gaseous MnCp(C2Me2)(CO)⁻, quartet, anion of: (2-butyne)(carbonyl)(cyclopentadienyl)manganese
functional: ωB97X-D3(BJ)
remark: a ground state's spin is unsure
Hirshfeld spin population on the 2-butyne ligand: -0.1
spin population (Hirshfeld) of coordinated CO: -0.27